Calculations on 30° Shockley partials in cubic ZnSe (space group F$\bar{4}$3m, no. 216) (b = 1/6⟨112⟩, ξ ∥ ⟨110⟩, (111) glide plane, most favourable core geometry identified, periodic array of dipoles with cores spaced 19 Å) with dielectric-dependent r²SCAN hybrid on r²SCAN geometries (remark: not checked against measurements) yield a total energy per unit length of dislocation line, E$_{core}$ + E$_{el}$ + E$_{SF}$, Se/Zn core average of 0.318 eV/Å.
Calculations on the 30° basal-plane Shockley partial in hexagonal AlN (space group P6$_{3}$mc, no. 186) (Burgers vector 1/3⟨1-100⟩, line along ⟨11-20⟩, glide plane (0001), core structure: Al core: glide set, with its core atoms paired along the line; N core: glide set, unreconstructed, dipole array with cores 14 Å apart) with dielectric-dependent r²SCAN hybrid on r²SCAN geometries (remark: not checked against measurements; the cell has little or no gap, so it may not be converged) yield a total energy per unit length of dislocation line, E$_{core}$ + E$_{el}$ + E$_{SF}$, Al/N core average of 1.075 eV/Å.